Computed values

GdAgGe [P6_3/mmc, hexagonal] was studied in PET-OMat-S (machine-learned potential), where its elastic stiffness constant C44 equals 44.93 GPa, its polycrystalline Poisson's ratio ν (Hill average) equals 0.252, its aggregate compressional wave velocity VP equals 3.927 km s⁻¹, its vt (polycrystal) equals 2.262 km s⁻¹ and its Debye temperature from elastic constants equals 266.6 K.

Within r2SCAN, Ba2PBr [R-3m, rhombohedral] is found to have an E_form of -1.90 eV atom⁻¹.

Bi2InO4F [C2/m, monoclinic] (+1.6% (001) biaxial strain) was studied in r²SCAN-L, where its calculated bandgap equals 2.45 eV.

MnFe5Pd2 [Pmmm, orthorhombic] was studied in r2SCAN, where its length of lattice vector a equals 4.135 Å, its lattice parameter b equals 4.191 Å, its lattice parameter c equals 6.108 Å, its ρ_calc equals 8.582 g/cm³ and its average nearest-neighbor distance equals 2.549 Å.

Within revTPSS, Cs5AuO2Te [P4/mmm, tetragonal] (+1.5% axial strain in the [001] direction) (remark: doubtful) is found to have a hole effective mass (harmonic mean over directions) of 1.894 m_e.

Within HSE06+D3, ruthenium tetraoxide [C2/c, monoclinic] is found to have a V/N of 16.4 Å3/atom.

Within r2SCAN, Ba3ZnSe4 [R-3c, rhombohedral] (-0.8% axial strain in the [0001] direction) is found to have a strong-absorption onset (α = 10 μm⁻¹) of 3.068 eV, a reflectance (589 nm) of 18.54 %, an index of refraction at 589 nm of 2.512, an optical constant k at λ = 589 nm of 0.000, an index of refraction at 193 nm of 2.104 and an optical constant k at λ = 193 nm of 1.999.

Within r2SCAN, Cr3Fe3Ga2 [Pmmm, orthorhombic] (remark: doubtful: it includes the strain energy of another functional's geometry) is found to have an E_form of 0.11 eV atom⁻¹.

TaW5Mo [Fmm2, orthorhombic] was studied in EAM (force field), where its bulk modulus K equals 286 GPa.

MgZn3S2Se2 [Cmm2] was studied in r2SCAN, where its hole effective mass (harmonic mean over directions) equals 0.399 m_e.

Sc2ZnSb4 [P-4m2, tetragonal] ((001) in-plane biaxial strain of +1.6%, no out-of-plane cell relaxation) was studied in vdW-DF2 (remark: doubtful), where its strain-induced change in total energy equals 5.047 meV per atom.

Within LDA, Ba2MnPtN [P4/mmm] (at 4 GPa) (remark: doubtful: differences from other cells or methods may come from unequal k-meshes, smearings or other settings) is found to have a largest atomic spin magnetic moment of 3.304 μB.

PtFe4Ni3 [C2, monoclinic] (+1.5% axial strain in the [100] direction) was studied in r2SCAN, where its magnetization M equals 1.75 μB/atom.

ordered Mg0.6Hg0.4Se0.2Te0.8 [R3m, rhombohedral] (+1% (0001) biaxial strain) was studied in HSE06, where its calculated bandgap equals 1.17 eV.

Within HSE06+D3, CdN3 [P2_1/c, monoclinic] (under 4 GPa pressure) is found to have a calculated bandgap of 1.28 eV.

Within MACE-MPA-0 (machine-learned potential), C18H8N4Te2 [C2/m] (remark: doubtful: it includes the strain energy of another functional's geometry) is found to have an E_form of 0.09 eV atom⁻¹.